First-principles data

zirconia (space group Pca2₁), +3% biaxial strain in the (010) plane by PBEsol -> m_e* 1.20 m0
ordered Hf₀.₈Zr₀.₂S₁.₂Se₀.₈ (space group P3m1), at 1 GPa by rev-vdW-DF2 -> m_e* 0.52 m0
FeMn₂Sr₃O₉ (space group P3m1) by PBEsol -> net spin moment 0.27 μ_B/atom
Ba6Zn2GaIn3 (space group Immm) by r2SCAN (remark: doubtful: the k-mesh, or the interpolation on it, may be too coarse) -> lattice constant a 5.908 Å, lattice parameter b 8.410 Å, lattice parameter c 17.71 Å
Sr2LuFeO6 (space group Fm-3m), -1% biaxial strain in the (001) plane by TM (remark: not the ground state) -> net spin moment 0.30 μ_B/atom
Ta2Mn2FeAl (space group Cmcm) by r2SCAN (remark: doubtful: it includes the strain energy of another functional's geometry) -> ΔE_f -0.18 eV atom⁻¹
TaCrSr₂O₆ (space group I4/m) by LAK (remark: not the ground state) -> net spin moment 0.30 μ_B/atom
fluorite-type magnesium hydride by r2SCAN -> computed band-gap energy 0.00 eV
MnFe5Pt6 (space group Cmmm) by PBEsol (remark: not the ground state) -> minimum optical phonon frequency ω_min at the Γ point (imaginary modes negative) 76.89 cm^-1
ScCo₂O₆ (space group P3̄1m) by r2SCAN -> net spin moment 0.33 μ_B/atom
C₂H₆Se₆ (space group P2₁/c), -1.5% uniaxial strain along [010] by r²SCAN+D3(BJ) -> m_e* 1.40 m0
MoCu₆O₈ (space group Pm3̄), -1.2% uniaxial strain along [110] by r2SCAN -> density of states within about 0.4 eV of the Fermi energy 0.733 states/eV per atom, elastic strain energy 0.114 meV atom⁻¹, σ (uniaxial, tension positive) -0.344 GPa
Al₃Ru₄Mo (space group P4/mmm) by PET-OMAD-S (machine-learned potential) -> C44 111.3 GPa, Poisson's ratio (Voigt–Reuss–Hill average) 0.283, polycrystalline longitudinal elastic wave velocity v_l 6.522 km/s, transverse elastic wave velocity in the polycrystal 3.590 km/s, θ_D from the mean sound velocity 500.5 K
VNbLu₂O₈ (space group C2) by r2SCAN -> median of the optical transition energies 7.674 eV
BaMg2LaFe (space group P4/mmm) by SevenNet-l3i5 (machine-learned potential) -> minimum optical phonon frequency ω_min at the Γ point (imaginary modes negative) -65.92 cm^-1
Hf2MnNi2 (space group Immm) by BEEF-vdW -> density of states within about 0.2 eV of the Fermi energy 1.072 states/eV per atom, near-E_F spin polarization -12.19 %, maximum local spin moment 2.907 μB
CdPb₄Se₅ (space group R3̄m) by rSCAN -> computed minimum direct energy gap 0.744 eV
V2CrRuN4 (space group P3m1) by SevenNet-0 (machine-learned potential) -> atomic volume 9.0 Å^3/atom
GaB4AsSb4 (space group Cm), -3.6% biaxial strain in the (001) plane, other dimensions held by optB88-vdW -> density of states within about 0.2 eV of the Fermi energy 0.055 states/eV per atom
FeAc₂NaS₆ (space group Fm3̄m) by BEEF-vdW -> density of states within about 0.2 eV of the Fermi energy 0.662 states/eV per atom, near-E_F spin polarization -60.76 %, maximum local spin moment 2.124 μB
TlKI₂ (space group R3̄m), at 4 GPa by LDA -> computed band-gap energy 2.60 eV
Nb₂ScLuSi₂ (space group Pmma) by r2SCAN (remark: doubtful: the cells may differ in a second way, such as a distortion that only some of them made, so their differences needn't come from the stated change) -> total-energy difference E − E(ordered P4mm) 1.197 meV atom⁻¹
PdNbSi (space group Pnma), -1.2% biaxial strain in the (010) plane by PET-OMAD-S (machine-learned potential) -> elastic strain energy 3.438 meV atom⁻¹, avg. in-plane stress (+ = tension) -3.139 GPa
Al₂InTlPo₄ (space group I422) by PET-MAD-S 1.6 (machine-learned potential) -> atomic volume 34.5 Å^3/atom
silver aluminum sulfide (space group Pna2₁), -1.5% uniaxial strain along [001] by HSE06 -> lattice constant a 6.656 Å, lattice parameter b 8.076 Å, lattice parameter c 6.362 Å, density 3.865 g cm⁻³, average nearest-neighbour interatomic distance 2.327 Å, distance from silver to the closest atom in its first coordination shell 2.555 Å [expt.: unstrained AgAlS2 (chalcopyrite, I-42d): density = 3.94 g/cm³]
PtCo (space group P4/nmm) by PBEsol -> Poisson's ratio (Voigt–Reuss–Hill average) 0.306, polycrystalline longitudinal elastic wave velocity v_l 5.006 km/s, transverse elastic wave velocity in the polycrystal 2.645 km/s, θ_D from the mean sound velocity 375.6 K
Pt₂ZrSe₆ (space group C2/m), -2.4% biaxial strain in the (001) plane by HSE06+D3 -> maximum first-shell bond length around platinum 2.569 Å
La4Ni6Au2SiGe7 (space group I-42m), -1% biaxial strain in the (001) plane by HSE06 -> atomic volume 17.5 Å^3/atom
Ni₁₂CoFe₃ (space group P4/mmm) by HISS -> density of states within about 0.4 eV of the Fermi energy 0.163 states/eV per atom, near-E_F spin polarization 7.43 %, maximum local spin moment 3.595 μB
Cd4GeTe5 (space group R-3m) by LDA (remark: doubtful: it includes the strain energy of another functional's geometry) -> ΔE_f -0.22 eV atom⁻¹
Mg₄NaBa₃ (space group P4/mmm) by PBEsol -> ΔE_f 0.00 eV atom⁻¹
TiRh2Al5 (space group P2/m) by PBEsol -> bulk modulus B_0 148 GPa